Computed values

formula & symmetry & case & method & remark & result & observed \\
\hline
gamma-InSe & - & point defect Cl$_{Se}$ (site 1 of 2), 1 in 14 & DFT-LDA & doubtful: it includes the strain energy of another functional's geometry & substitutional energy 0.32 eV & - \\
matlockite-type BaFI(100) & - & 11.5 Å film & DFT (r2SCAN) & - & calculated VBM–CBM gap 4.34 eV & - \\
ScTa$_{3}$Re$_{2}$ & #44 & - & DFT (PBE) & - & average volume per atom 18.2 Å3/atom & - \\
Si$_{3}$Ge$_{5}$ & #215 & neutral point defect Si$_{i}$, 32-atom cell, Si-rich & MS2 & doubtful: it includes the strain energy of another functional's geometry & formation energy E$_{f}$ 4.68 eV & - \\
CdCl2-type CoCl$_{2}$ & #166 & 2D form, 1 layer & r2SCAN+rVV10 & - & CBM depth below vacuum 5.39 eV & - \\
LiAg2Cd & Fm-3m & (110) surface, 9.1 Å film & PBE+D3(BJ) & doubtful: it includes the strain energy of another functional's geometry & specific surface energy 1.19 J/m2 & - \\
Ta$_{2}$TiC$_{3}$(10$\bar{1}$0) & #164 & 8.1 Å film & DFT (PBE) & doubtful: it includes the strain energy of another functional's geometry & specific surface energy 3.74 J/m2 & - \\
TlSe-type InTlTe$_{2}$(101) & #140 & 5.4 Å film & DFT (PBEsol) & doubtful: the cells may differ in a second way, such as a distortion that only some of them made, so their differences needn't come from the stated change & specific surface energy -0.06 J/m2 & - \\
InGaTe$_{2}$ & #140 & point defect Sn$_{Ga}$, 1 in 8 & rSCAN & doubtful: the moment doesn't fit the electron count, so bands are partly filled on this k-mesh & net magnetic moment of the simulation cell (spin only) 0.775 Bohr magnetons; largest atomic spin magnetic moment 0.072 Bohr magnetons & - \\
ZrTiN & #65 & - & DFT-LDA & - & N(E) within ~0.2 eV of E$_{F}$ 0.553 states/eV per atom & - \\
CaCdSi$_{2}$O$_{6}$ & #15 & - & mBJ & - & effective mass of electrons 0.50 m_e & - \\
Zn$_{2}$SnO$_{4}$(010) & #55 & 14.6 Å film & HSE06@PBE & - & calculated direct band gap 3.127 eV & - \\
SiO$_{2}$(010) & #9 & 4.4 Å film & RPBE & - & VBM depth below vacuum 7.86 eV & SiO2 (amorphous): ionisation energy 9.4 eV \\
lautite (CuAsS) & - & - & DFT (PBE) & - & N(E) within ~0.4 eV of E$_{F}$ 0.105 states/eV per atom & - \\
WVS2Te2 & P-6m2 & - & LDA (VWN) & - & N(E) within ~0.4 eV of E$_{F}$ 0.466 states/eV per atom; spin polarization P close to the Fermi level -18.85 %; largest atomic spin magnetic moment 0.613 Bohr magnetons & - \\
Al$_{2}$PAs(11$\bar{2}$0) & #160 & 4.0 Å film & DFT (r2SCAN) & - & calculated direct band gap 2.525 eV & - \\
MoAg & P21/m & - & DFT (PBE) & - & N(E) within ~0.2 eV of E$_{F}$ 0.530 states/eV per atom; ⟨v$_{F}$⟩ 4.949 10⁵ m/s & - \\
ZnGa$_{2}$S$_{2}$Se$_{2}$ & #35 & neutral point defect H$_{i}$, 28-atom cell, from the pure elements & DFT (PBE) & doubtful: it includes the strain energy of another functional's geometry & formation energy E$_{f}$ 1.91 eV & - \\
TiTaCoAl$_{3}$(010) & #38 & 7.5 Å film & DFT (PBEsol) & - & magnetization M 0.00 μB per atom & - \\
MoO$_{3}$-II & #11 & 2D form, 1 layer & rev-vdW-DF2 & - & VBM depth below vacuum 8.68 eV & MoO3 (Pnma): ionisation energy 9.5 eV \\
HfZr$_{2}$SnO$_{8}$ & #82 & - & PW91 & doubtful: it includes the strain energy of another functional's geometry & E$_{f}$ -3.05 eV atom⁻¹ & - \\
SnSi$_{5}$N$_{8}$ & #6 & - & DFT (r2SCAN) & - & mass density 3.897 g/cm3; mean NN distance 1.748 Å; cell parameter a 7.715 Å; b 2.985 Å; unit-cell parameter c 7.855 Å; β (conventional cell) 119.0 deg & - \\
Sc$_{2}$InN$_{3}$ & #164 & point defect Zn$_{In}$, 1 in 6 & DFT (PBE) & doubtful & substitutional energy 0.79 eV & - \\
2H-ScCuO2 & P63/mmc & (11-20) surface, 4.9 Å film & hybrid DFT (HSE06) & - & VBM depth below vacuum 4.84 eV & - \\